RPBE gives Ta diffusion along the Σ7 (21-30)[0001] symmetric tilt grain boundary in hcp Ru (remark: the same calculation in r2SCAN missed its lab check; may depend on the cell's width) an activation energy including any defect formation (along [0001]) of 3.23 eV, an activation energy in the easiest direction minus the bulk's of -1.51 eV and an activation energy in the easiest direction minus the bulk's, plus the segregation energy of -2.48 eV.

GGA-PBEsol gives bulk diffusion of P in Rh (remark: the same calculation in r2SCAN missed its lab check) an activation energy including any defect formation of 2.51 eV.

GGA-PBEsol predicts that B diffusion in bulk fcc Ir (remark: the same calculation in r2SCAN missed its lab check) has an activation energy including any defect formation of 2.50 eV.

GGA-PBEsol gives diffusion of fluorine along the Σ3 (111)[1-10] symmetrical tilt grain boundary in face-centered cubic copper (remark: the same calculation in r2SCAN missed its lab check) an activation energy including any defect formation (along [1-10]) of 1.18 eV, an activation energy including any defect formation (along [11-2]) of 1.18 eV, an activation energy in the easiest direction minus the bulk's of -0.03 eV and an activation energy in the easiest direction minus the bulk's, plus the segregation energy of -0.03 eV.

RPBE gives C diffusion along the Σ5 (001) twist grain boundary in bcc Mo (remark: the same calculation in r2SCAN missed its lab check) an activation energy including any defect formation (along [310]) of 1.81 eV, an activation energy including any defect formation (along [-130]) of 1.81 eV, an activation energy in the easiest direction minus the bulk's of 0.57 eV and an activation energy in the easiest direction minus the bulk's, plus the segregation energy of -2.12 eV.